When ordered PbSe0.375Te0.25S0.375 (space group No. 10) is calculated with r²SCAN (remark: doubtful: the cell and its end members may not have kept one structure), the alloy formation enthalpy from the P2/m parent compounds Pb8Se3Te5 and Pb8Se3S5 is 34.21 meV/atom. When WPt3 (100) (space group No. 59) (9.1 Å thick) is calculated with MS-PBEl, the DOS within ~0.2 eV of EF is 0.761 states/eV per atom. When a Sb dopant on a Si site (site 3 of 4) in ordered TiPtGe0.5Si0.5 (space group No. 6) (substitution level 1/8) is calculated with r²SCAN, the theoretical maximum gap around the Fermi energy is 1.058 eV and the theoretical gap between the highest occupied and lowest unoccupied levels is 0.000 eV. We ran MS-B86bl on a neutral Ta monovacancy in Zr3Ta2Ge3 (space group No. 193) (32 atoms per supercell, pure elements as reference) (remark: doubtful: it includes the strain energy of another functional's geometry) and found that its formation energy E_f is 2.0 eV. We ran PET-OMat-S (machine-learned potential) on Ag7In3 (space group No. 12) and found that its mean atomic volume is 19 Å3/atom. We ran r2SCAN+D3(BJ)-ATM on Sc2TaB2 (space group No. 15) and found that its mean atomic volume is 16 Å3/atom. When a neutral Cs monovacancy in CsNaPtAs2 (space group No. 15) (30-site supercell) is calculated with r²SCAN, the mean outward relaxation of the nearest neighbours around the defect is -0.173 Å and the maximum atomic displacement in the host lattice is 1.361 Å. We ran r2SCAN+SOC on a neutral Ti monovacancy (site 2 of 3) in Ti5TaN6 (space group No. 12) (36-site supercell) and found that its DOS within ~0.4 eV of EF is 0.381 states/eV per atom. We ran r²SCAN on Mn3Pt4Ni4 (space group No. 71) and found that its mean atomic volume is 13 Å3/atom. We ran PET-OMat-S (machine-learned potential) on BaCd (space group Pmma) and found that its mean atomic volume is 39 Å3/atom. We ran r²SCAN on Sr4Cu4SOSe2F4 (space group I4mm) and found that its conduction-band effective mass is 0.36 m_e. We ran PET-OMAD-S (machine-learned potential) on the (010) face of SrZrSe3 (strontium zirconium selenide) (space group No. 62) (5.9 Å thick) and found that its γ_surf is 0.8 J/m2. When a neutral Cu-on-Ag antisite defect (site 1 of 3) in Ag3CuIn8 (space group No. 89) (24 atoms per supercell, pure elements as reference) is calculated with BEEF-vdW (remark: doubtful: it includes the strain energy of another functional's geometry), the formation energy E_f is -0.2 eV. When a Pb dopant on a Ti site in gamma titanium monoaluminide (substitution level 1/16) is calculated with HISS, the DOS within ~0.4 eV of EF is 0.474 states/eV per atom. When ordered In0.5Al0.5P0.25Sb0.75 (010) (space group No. 8) (4.4 Å thick) is calculated with GGA-PBEsol, the E_vac − E_CBM is 3.7 eV. When an O dopant on a F site (next to 6 F and 3 La) in trigonal lanthanum(III) fluoride (substitution level 1/54) is calculated with r²SCAN, the cell spin magnetic moment is 1 μB and the highest spin magnetic moment among all atomic sites is 0.913 μB. We ran r²SCAN on neutral H in an interstitial position in Cr3GaHfSe8 (space group No. 160) (26 atoms per supercell, pure elements as reference) and found that its formation energy E_f is 0.9 eV. When a neutral W monovacancy in TiWB2 (space group No. 38) (28 atoms per supercell, pure elements as reference) is calculated with r²SCAN, the formation energy E_f is 4.2 eV. When Ta substituting for Mo (site 3 of 3) in TiMo3S7Te (space group P3m1) (1 in 9) is calculated with PBEsol+DMFT, the largest long-lived d-shell local moment in the paramagnetic state is 0.319 μB and the largest instantaneous d-shell moment m_inst is 1.751 μB. We ran LDA on a neutral Mo-on-Ta antisite defect in Ta2MoN3 (space group No. 187) (24 atoms per supercell, pure elements as reference) (remark: doubtful: it includes the strain energy of another functional's geometry) and found that its formation energy E_f is 1.5 eV. We ran r²SCAN on Pt2IBr2Cl3 (space group Cc) and found that its crystallographic density Dx is 5.810 g/cc, its average nearest-neighbor distance is 2.391 Å, its a-axis lattice constant is 6.425 Å, its b lattice parameter is 11.45 Å, its c lattice constant is 12.52 Å and its lattice parameter β (conventional cell) is 103.5 degrees. We ran LDA on a Te dopant on a Ge site in beta-trigermanium tetranitride (space group No. 176) (substitution level 1/12) (remark: doubtful: it includes the strain energy of another functional's geometry) and found that its substitution energy E_sub is 4.5 eV. When Sr2Sn2Bi (space group No. 65) is calculated with PET-OMAD-S (machine-learned potential), the enthalpy of formation is -0.7 eV atom⁻¹. When a neutral Y monovacancy in Ca2Y2Au3 (space group No. 166) (28-site supercell) is calculated with r²SCAN, the mean outward relaxation of the nearest neighbours around the defect is 0.233 Å and the maximum atomic displacement in the host lattice is 0.326 Å. When the (100) surface of Sc2MoSi2 (space group P4/mbm) (6.7 Å film) is calculated with SevenNet-0 (machine-learned potential), the γ_surf is 1.9 J/m2. When a slab model of the (11-20) surface of Sr2AsI (~9 Å thick, indexed on the ordered crystal's axes, outermost As replaced by Sb) is calculated with HSEsol, the theoretical Eg (direct) is 1.595 eV. When a Cu dopant on a Zn site in ordered Mg0.5Zn0.5O (space group No. 129) (substitution level 1/8) is calculated with LDA (remark: doubtful: the run may have ended in a false, metastable or unconverged electronic or spin state), the cell spin magnetic moment is 0.000 μB and the highest spin magnetic moment among all atomic sites is 0.000 μB. We ran LDA on a neutral Mg interstitial in Mg2Cd4S5Se (space group No. 8) (36-site supercell) (remark: doubtful) and found that its cell spin magnetic moment is 0.000 μB. We ran LDA on neutral F in an interstitial position in Cd4Hg2S5Te (space group No. 21) (24 atoms per supercell, pure elements as reference) (remark: doubtful: it includes the strain energy of another functional's geometry) and found that its formation energy E_f is -2.0 eV. When a Pb dopant on a Sn site (next to 10 Nb and 2 Ta) in Ta2Nb10Sn3As (space group No. 47) (substitution level 1/6) is calculated with r2SCAN+SOC, the substitution energy E_sub is 1.1 eV. We ran GGA-PBEsol on a Cd dopant on an In site (11-fold site) in Pt2In3 (space group No. 164) (substitution level 1/18) and found that its substitution energy E_sub is 0.2 eV. We ran mBEEF on HfZrTi6N8 (space group Fmmm) (remark: doubtful: it includes the strain energy of another functional's geometry) and found that its alloy formation enthalpy from the Pmmm parent compounds HfTi3N4 and ZrTi3N4 is -0.210 meV/atom.